tetragonal Na₂FeH₄ (#139) / optB86b-vdW / formation energy: -0.12 eV/atom
orthorhombic Ru₃Ni₅ (#65) / MACE-MPA-0 (machine-learned potential) / formation energy: 0.15 eV/atom
orthorhombic Sc₃Hf₂TaIr₆ (#65) / r2SCAN+rVV10 / formation energy: -0.95 eV/atom
Sn2Ge2SeTe3 (Cmmm) / PET-OMAD-S (machine-learned potential) / formation energy: -0.21 eV/atom
rhombohedral AlB₃N₄ (#160) / LDA (remark: doubtful: it includes the strain energy of another functional's geometry) / formation energy: -1.60 eV/atom
rhombohedral NiAg₆ (#166) / vdW-DF-C09 (remark: doubtful: it includes the strain energy of another functional's geometry) / formation energy: 0.15 eV/atom
monoclinic ZrSn₂S₃Se₃ (#8) / MACE-MPA-0+D3(BJ) (machine-learned potential) / formation energy: -0.77 eV/atom
monoclinic WV₂SnS₈ (#10) / rVV10 / formation energy: -0.69 eV/atom
CdCu3O4 (Pm-3n) / BEEF-vdW (remark: doubtful: it includes the strain energy of another functional's geometry) / formation energy: -0.66 eV/atom
monoclinic Mg₂PbSnS₄ (#10) / PET-OMat-S (machine-learned potential) / formation energy: -0.90 eV/atom
orthorhombic TiRuAl (#38) / SCAN / formation energy: -0.53 eV/atom
monoclinic MnRhO₄ (#4) / rVV10 / formation energy: -1.26 eV/atom
hexagonal Ba₆GaBiSb (#174) / r2SCAN / formation energy: -0.79 eV/atom
AlB2-type tungsten diboride / PBEsol / formation energy: -0.13 eV/atom
tetragonal AgIn₃N₂Se₂ (#115) / MACE-MPA-0 (machine-learned potential) / formation energy: -0.10 eV/atom
cubic NiAgAs (#216) / PBEsol / formation energy: 0.06 eV/atom